In2O3 in the amorphous phase, O atom (bonded to 4 In at 2.13 to 2.30 Å), quenched structure 4, no defects by LAK on r2SCAN geometries (remark: such values missed their lab check; a learned potential made the glass) → C_Q (e²qQ/h) of ¹⁷O -1.57 MHz
bare Ru(0001) surface, reaction Ru(chd)(CO)3 → Ru(chd)(CO)2* + CO* (Ru(chd)(CO)3 = tricarbonyl(1,3-cyclohexadiene)ruthenium) at a full inhibitor layer of bis(dimethylamino)dimethylsilane (bound by SiMe2(NMe2)2 → SiC6H17N2* + ½ H2; 1.9 per nm²), less one molecule per cell,, in-plane cell area 1.57 nm², pressure of the gas 10 Pa by transition-state theory on r2SCAN+rVV10 (remark: not checked against measurements; an unconfirmed saddle; with estimated vibrations) → Arrhenius E_a of the reaction from the adsorbed state at 250 °C 0.05 eV, log10 of the first-order pre-exponential factor for reaction of the adsorbed species in s⁻¹ at 250 °C 13.1, log10 k_fwd (k_fwd in s⁻¹, adsorbed reactant) at 250 °C 12.6, lg(k_rev/s⁻¹), T = 250 °C 10.1, log10 of the site-normalized forward reaction rate in s⁻¹ at 250 °C, treating the reaction as irreversible 4.2
Ga2O3 in the amorphous phase, O atom (bonded to 3 Ga; 3.80 Å from the defect) at interstitial H (charge +1; as a hydroxyl; nearest metals Ga at 2.4 Å, Ga at 2.5 Å, Ga at 2.7 Å, Ga at 3.1 Å and Ga at 3.3 Å) by r²SCAN (remark: not checked against measurements; a learned potential made the glass; includes a lasting rearrangement of the glass; without the cell's charged background, about 0.2 eV higher per unit of positive charge; with the core hole its sign may differ) → initial-state contribution to the O 1s binding energy shift from the average over O atoms in the defect-free film -0.38 eV, O 1s binding energy shift in the initial-state approximation, relative to the same atom without the defect -0.01 eV
hydroxylated α-Al2O3(0001), with 15.3 bridging OH per nm², reaction O-H* + O-SiH3* → (O)2SiH2* + H2 (later ligand exchange; following O-H* + SiH3(NiPr2) → O-SiH3* + HNiPr2; the grafted Si is bonded to one O of the surface), 1.37 nm² cell by r2SCAN+rVV10 → new Si-O bond length in the product 1.65 Å